DFT results

Within HSE, C on N's site in amorphous Si3N4 (remark: this method missed its lab check in oxides; a learned potential made the glass; only 3 of 6 sites gave a value) is found to have a σ[ε_vert(+2→+1) − E_VBM] over sites of 0.48 eV.